DFT results

Q: What does r2SCAN on HSE06 geometries give for the complex formed by a F interstitial defect and substitutional Fe on the Ga site in GaN (charge -1, spin 5/2, about Cs symmetry, nucleus: N with 3 Ga at 1.90 to 1.99 Å and 1 Fe at 2.04 Å, 2.04 Å from the atom with the most spin, mean of 2 alike)?
A: The CQ(¹⁴N) is -0.95 MHz and the site spin magnetisation (Voronoi-cell integration) is 0.178 electrons.

Q: What does DD-PBE0 on HSE06 geometries give for the complex formed by antisite N on the B sublattice and antisite B on the N sublattice in hexagonal BN (at the measured lattice, charge +1, spin 1/2, about Cs symmetry, nucleus: N with 1 N at 1.34 Å and 2 B at 1.45 to 1.54 Å, with the most spin) (remark: the sign means little, as η is near 1)?
A: The CQ(¹⁴N) is 3.04 MHz.

Task: estimate the r2SCAN on HSE06 geometries result for the complex formed by an Al vacancy and substitutional Zr on the Al site in AlN (charge 0, spin 1, about Cs symmetry, nucleus: N with 3 Al at 1.87 to 1.89 Å, with the most spin, mean of 2 alike).
Answer: CQ(¹⁴N) 5.40 MHz and site spin magnetisation (Voronoi-cell integration) 0.814 electrons

Task: estimate the r2SCAN on HSE06 geometries result for the complex formed by substitutional Ti on the Si site and substitutional C on the Si site in beta-N4Si3 (charge +1, spin 1/2, about C1 symmetry, nucleus: N with 3 Si at 1.73 Å, 2.8 Å from the atom with the most spin).
Answer: CQ(¹⁴N) -2.21 MHz and site spin magnetisation (Voronoi-cell integration) 0.019 electrons